First-principles data

Crystal; Symmetry; Case; Theory; Remark; Result
amorphous phase of In-Ga-Zn-O with 1:1:2 cation stoichiometry; -; "Ga atom (with a share of the trapped electrons; neighbours O at 1.89, 1.90 and 1.91 Å; nearest metal In at 2.66 Å; 1.63 Å from the defect) at an O vacancy holding one H (charge -1; as H on metal; the missing O was bonded to 1 In, 1 Ga and 2 Zn; nearest metals In at 1.6 Å, Ga at 1.6 Å, Zn at 2.5 Å, Ga at 2.9 Å and Zn at 2.9 Å)"; LAK on r2SCAN geometries; "such values missed their lab check; a learned potential made the glass; metals trap two of the electrons, and in HSE06 such forms are almost never as stable as charge +1"; "quadrupole coupling C_Q of ⁷¹Ga -15.6 MHz; field-gradient asymmetry η 0.64"
rutile GeO2; #136; Tc_Ge defect, charge -1, spin 1, about D2h symmetry, nucleus: Tc with 6 O at 2.00 to 2.01 Å, part of the defect and with the most spin; HSE06; "transition-metal guests' couplings missed their lab check; the orbital term is left out, and may be large"; "principal ⁹⁹Tc hyperfine value (smallest in size) -244 MHz; principal ⁹⁹Tc hyperfine value (middle in size) -454 MHz; principal ⁹⁹Tc hyperfine value (largest in size) -459 MHz; core-polarization part of the isotropic ⁹⁹Tc hyperfine coupling -77.1 MHz"
monoclinic HfO2; -; N_O-N_O complex, on the O site with 4 Hf neighbours at a mean 2.20 Å and the O site with 4 Hf neighbours at a mean 2.20 Å, net spin 0 μB at charge 0 and 1 μB at charge -1, in a metastable form at charge 0; DD-r2SCAN; "one charge is never the lowest (negative U); a lower electronic state was found; the carrier changes its orbital on the way; from an extrapolated curve; such barriers missed their lab check, and real ones can be far lower"; classical capture barrier from the configuration-coordinate curves (electron capture at charge 0) 0.00 eV
HfO2:Nd (Pca2₁, 6.25% cation-site substitution, 1.56% of O sites vacant for charge balance); -; (111) film at -2% biaxial strain, one quasi-random Hf30Nd2O63 cell, uniform polarization reversal through the tetragonal structure; r2SCAN+rVV10; not checked against measurements; "switching barrier 68.2 meV per formula unit; energy of the reversed state relative to the start, with the dopants left in place 43.6 meV per formula unit; spontaneous polarization (half the charge switched along c) 50.2 μC/cm²; spontaneous polarization (normal to the film) 30.0 μC/cm²"
hydroxylated α-Al2O3(0001), with 15.3 bridging OH per nm²; -; "reaction O-SiH2(NHtBu)* + H2O → O-SiH2(OH)* + tBuNH2 (co-reactant's ligand exchange; following O-H* + SiH2(NHtBu)2 → O-SiH2(NHtBu)* + tBuNH2; the grafted Si is bonded to one O of the surface), 1.37 nm² cell"; r2SCAN+rVV10; -; "highest occupied level of the slab (before the step, relative to vacuum) -5.55 eV; lowest unoccupied level of the slab (before the step, relative to vacuum) -0.64 eV; highest occupied level of the slab (after the step, with any gaseous product gone, relative to vacuum) -6.16 eV; lowest unoccupied level of the slab (after the step, with any gaseous product gone, relative to vacuum) -0.93 eV"
the aqueous cleavage of the Cd-Te bond of Cd(OH)(H2O)2-TeH (a cluster model of CdTe) by water; -; 3 further explicit waters, in pure water, hydrolysis; r2SCAN-D4/SMD//B3LYP-D4; "this method missed its lab check; a structure keeps a stray imaginary mode; includes the metal's uptake of water; the metal may hold too few waters"; "Gibbs energy of the reactant complex relative to the separated reactants (25 °C) -15.4 kJ/mol; Gibbs energy of the transition state relative to the separated reactants (Cd-Te breaks, 25 °C) 46.8 kJ/mol; Gibbs energy of the product complex relative to the separated reactants (25 °C) 40.1 kJ/mol"
amorphous InZnO_x (In/Zn = 1/5); -; "O atom (bonded to 3 Zn; to 1 In and 3 Zn without the defect; 2.67 Å from the defect) at interstitial H (charge +1; as a hydroxyl; nearest metals Zn at 2.4 Å, Zn at 2.4 Å, Zn at 2.5 Å, Zn at 2.6 Å and Zn at 2.7 Å)"; r²SCAN; "such values missed their lab check; a learned potential made the glass; includes a lasting rearrangement of the glass"; "quadrupole coupling C_Q of ¹⁷O 4.41 MHz; field-gradient asymmetry η 0.66"
I/CoSi2(111) (Si-Co-Si trilayer termination) at 8.2 I nm⁻², from the clean surface; -; reaction I(g) → I(surface), 1.10 nm² cell; r2SCAN+rVV10; not checked against measurements; mean reaction energy (from zero up to this coverage) -2.49 eV
amorphous InGaZnO4 (cooled at 3 K/ps); -; defect-free; HSE06 on r2SCAN geometries; "such values missed their lab check, which had only other elements; a learned potential made the glass"; "mean size of the quadrupole coupling C_Q of ¹¹⁵In (mean over 8 quenched samples) 217 MHz; mean size of the quadrupole coupling C_Q of ¹¹⁵In (lowest of 8 quenched samples) 191 MHz; mean size of the quadrupole coupling C_Q of ¹¹⁵In (highest of 8 quenched samples) 239 MHz; scatter (1σ) of the mean size of the quadrupole coupling C_Q of ¹¹⁵In (over 8 quenched samples) 15 MHz"
Mg1 O2 Zn1; #26; H_O defect, an ordered alloy, on the 2a site with 2 Mg + 2 Zn neighbours at a mean 1.98 Å; r2SCAN with HSE06 band edges + a hydrogenic model with r2SCAN's band mass; "the host's gap may be too narrow; this method missed its lab check"; "transition level above valence band (+1/0) 3.78 eV; transition level below conduction band (+1/0) 0.08 eV"
Cu; Fm-3m; adsorbed atomic Br on the (111) surface, unreconstructed, with the B step (close-packed, with a triangular microfacet), on the vicinal (332) surface with terraces 11.7 Å wide, one Br per 7.6 Å of step, with Br at the step, in an fcc hollow, bonded to 2 Cu of the step's edge and 1 Cu of the terrace; r2SCAN+rVV10 on rescaled PBEsol geometries; not checked against measurements; energy relative to its best terrace site -0.25 eV
O vacancy occupied by a single H atom in amorphous In-Ga-Sn-O (In:Ga:Sn = 1:1:1); -; mean over sites; r²SCAN; "a learned potential made the glass; not checked against measurements"; "reaction energy per H of filling the vacancy from H2 gas (negative if favourable) (charge 0 when empty and +1 when filled, Fermi level at the conduction band minimum) -0.50 eV; reaction energy per H of filling the vacancy from H2 gas (negative if favourable) (charge +2 when empty and +1 when filled, Fermi level at the conduction band minimum) 0.05 eV"
zinc-blende GaP; F-43m; interstitial As; DD-RSH-CAM; "a lower state may be missing; the guest may have taken a host atom's site; this method missed its lab check on levels"; emission width at 300 K (hole capture at charge -1) 0.28 eV
monoclinic ZrO2; #14; Mg_Zr-N_O complex, charge +2, spin 1/2, on the O site with 3 Zr at a mean 2.09 Å, about C1 symmetry, nucleus: Zr with 6 O at 2.00 to 2.30 Å and 1 N at 2.63 Å, 2.63 Å from the atom with the most spin; DD-PBE0 on HSE06 geometries; -; "quadrupole coupling eQVzz/h of ⁹¹Zr 55.8 MHz; net spin on the atom (in its Voronoi cell) 0.027 electrons"
Si(100)-(2×1), with one OH and one H on each dimer, and every OH on the same side of the row, then modified (OH replaced by Cl: 0.8 per nm²); -; recoil ejection of SiCl from the surface, kick along the outward normal to the group SiCl as a whole, which has 3 Si-Si bonds to the surface and whose Si lies 2.10 Å below the highest atom, 1.18 nm² cell at 0 K, one trajectory after a recoil of 10.16 eV; r2SCAN molecular dynamics; -; "gain in potential energy (at 10.3 fs) 1.09 eV; gain in potential energy (at 19.3 fs) 2.73 eV; gain in potential energy (at 31.3 fs) 4.60 eV; gain in potential energy (at 46.3 fs) 5.92 eV; gain in potential energy (at 62.8 fs) 6.68 eV; gain in potential energy (at 85.3 fs) 7.58 eV"
homogeneous gas-phase protolytic reaction between GaH2F and H2 producing GaH3 and HF; -; -; ωB97M-V//ωB97X-D3(BJ); this method missed its lab check on activation energies; activation enthalpy at 298 K (from separated reactants, singlet path) 100.0 kJ/mol